Computed values

1. amorphous InGaZnO4 of low density (5.24 g/cm³), O atom (neighbours Ga at 1.83 Å (which has 4 O), Zn at 2.03 Å (4 O), Zn at 2.03 Å (4 O), Zn at 2.22 Å (3 O); 2.85 Å from the defect) at interstitial H (charge -1; as H on metal; nearest metals Zn at 1.6 Å, Zn at 2.6 Å, Ga at 2.7 Å, Zn at 3.1 Å and In at 3.1 Å): HSE06 ΔSCF on r²SCAN geometries (remark: not checked against measurements; a learned potential made the glass; usually not the lowest form at this charge; without the cell's charged background, about 0.2 eV higher per unit of positive charge) XPS chemical shift ΔEb of the O 1s level relative to its mean in the defect-free film 0.19 eV
2. adsorbed CoCl2 on Al/Co-terminated CoAl(110): r²SCAN+rVV10//rev-vdW-DF2 (remark: the same calculation in rev-vdW-DF2 missed its lab check on binding energies; the energy of spin polarization is rev-vdW-DF2's; the slab's lower magnetic state isn't used) adsorption Gibbs free energy ΔG_ads(T, p) at T = 200 °C and p = 10 Pa, harmonic approximation -1.09 eV, adsorption Gibbs free energy ΔG_ads(T, p) at T = 300 °C and p = 10 Pa, harmonic approximation -0.82 eV, adsorption Gibbs free energy ΔG_ads(T, p) at T = 400 °C and p = 10 Pa, harmonic approximation -0.55 eV
3. gaseous OsF6, name: osmium hexafluoride: ωB97M-V without VV10//ωB97X-D3(BJ) (remark: not checked against measurements) mean static electronic polarizability ⟨α⟩ 7.50 Å³
4. O vacancy in amorphous In–Ga–O with a cation ratio In:Ga of 3:1, mean value over the sites: r²SCAN + transition-state theory (remark: a learned potential made the glass; not checked against measurements) base-10 logarithm of the transition-state-theory rate (per second) for the lowest-barrier vacancy hop, q = +2, 100 °C 6.3, base-10 logarithm of the transition-state-theory rate (per second) for the lowest-barrier vacancy hop, q = +2, 250 °C 8.2, base-10 logarithm of the transition-state-theory rate (per second) for the lowest-barrier vacancy hop, q = +2, 400 °C 9.2
5. La-substituted m-phase ZrO2 (P21/c) with a La cation fraction of 6.25% and a compensating O-vacancy fraction of 1.56%, Zr30La2O63 SQS supercell, one configuration, matched to the polar phase's (001) plane at +2% biaxial strain, own lowest-energy orientation: r²SCAN+rVV10 unit-cell angle β 99.0 degrees, V per cation 35.89 Å³, average in-plane stress (positive = tensile, negative = compressive) -0.1 GPa
6. an isolated pair of neutral Zr and Ba atoms, lowest electronic state found, classical scattering by the repulsive part of the potential, by centre-of-mass energy: scalar-relativistic LDA (remark: not checked against measurements) momentum transfer cross-section σmt at a collision energy of 100 eV 5.68 Å², momentum transfer cross-section σmt at a collision energy of 300 eV 3.57 Å², momentum transfer cross-section σmt at a collision energy of 1000 eV 1.92 Å², momentum transfer cross-section σmt at a collision energy of 3000 eV 1.03 Å²
7. electron-induced dipolar dissociation of gaseous AsOBr3 into O⁻ and AsBr3⁺: CCSD(T)//ωB97X-D3(BJ) (remark: not checked against measurements) thermochemical onset at 0 K 11.52 eV
8. 2H-MoSe2, H_i: DD-RSH-CAM (remark: not checked against measurements) zero-phonon line energy E_ZPL for capture of a hole by the defect with charge 0 0.91 eV, reorganisation energy λ for hole capture by a centre of charge 0 0.36 eV, average vibrational quantum for hole capture by a center of charge 0 42 meV, lower bound on the Huang–Rhys factor S for hole capture in charge state 0 8.6, classical energy barrier for hole capture by multiphonon emission at charge 0 0.21 eV, PL peak position for radiative hole capture by the 0 charge state 0.54 eV